First-principles data

Calculations on Mo₂Re₂S₅Se₃ (Cm, No. 8) ((100) in-plane biaxial strain of +3.6%, no out-of-plane cell relaxation) with PBE+D3(BJ) (remark: doubtful) yield a DOS near E_F (about ±0.4 eV) of 0.527 states/eV per atom.
Calculations on ZrSn3Se8 (R-3m) with DFT (LDA) (remark: doubtful) yield a DOS near E_F (about ±0.4 eV) of 0.270 states/eV per atom.
Calculations on TaMo₃Se₈ (P6̄m2, No. 187) ((0001) in-plane biaxial strain of +1.6%, no out-of-plane cell relaxation) with PBE+D3(BJ) (remark: doubtful) yield a DOS near E_F (about ±0.4 eV) of 0.196 states/eV per atom.
Calculations on WVSe₄ (P2₁/c, No. 14) (AFM, alternating (001) planes) with r2SCAN+rVV10 yield a DOS near E_F (about ±0.4 eV) of 0.535 states/eV per atom and a largest local spin magnetic moment μ_spin of 1.476 Bohr magnetons.
Calculations on PdNiGeSi (Pm, No. 6) (uniaxial ε_[100] = -3%, ε_⊥ = 0) with DFT-r2SCAN yield a DOS near E_F (about ±0.4 eV) of 0.271 states/eV per atom, a strain energy per atom of 10.57 meV per atom and a uniaxial stress (+ tensile, − compressive) of -8.155 GPa.
Calculations on HfTaSi₂O₈ (C2/m, No. 12) ((100) in-plane biaxial strain of -2.25%, no out-of-plane cell relaxation) with DFT-r2SCAN (remark: doubtful) yield a DOS near E_F (about ±0.4 eV) of 0.076 states/eV per atom.
With GFN1-xTB (tight binding), we obtain for B₂NP (P3m1, No. 156) (at 1.5 GPa) a DOS near E_F (about ±0.4 eV) of 0.199 states/eV per atom.
With DFT-r2SCAN, we obtain for La₂Mn₃Ir₃Ge₄ (P2/m, No. 10) ((001) plane strained biaxially by -0.75%) a DOS near E_F (about ±0.4 eV) of 0.518 states/eV per atom, a spin polarization around the Fermi energy of -19.17 % and a largest local spin magnetic moment μ_spin of 3.064 Bohr magnetons.
Calculations on NiGe₂ (nickel digermanide) (Cmce, No. 64) ((001) in-plane biaxial strain of +2%, no out-of-plane cell relaxation) with vdW-DF-cx yield a DOS near E_F (about ±0.4 eV) of 0.394 states/eV per atom and a ⟨σ_∥⟩ (tension positive) of 5.145 GPa.
With DFT-PBEsol, we obtain for ordered Ta₀.₃₇₅Nb₀.₆₂₅N (P3m1, No. 156) ((0001) plane strained biaxially by -1.6%) a DOS near E_F (about ±0.4 eV) of 0.095 states/eV per atom, a strain energy per atom of 14.27 meV per atom and a ⟨σ_∥⟩ (tension positive) of -13.49 GPa.
Calculations on Al₆N₃P₂As (P3m1, No. 156) with DFT-r2SCAN yield a DOS near E_F (about ±0.4 eV) of 0.042 states/eV per atom.
Calculations on Hf5S6Se2Te2 (Cm) (+1% uniaxial strain along [100]) with r2SCAN+rVV10 (remark: doubtful) yield a DOS near E_F (about ±0.4 eV) of 0.090 states/eV per atom.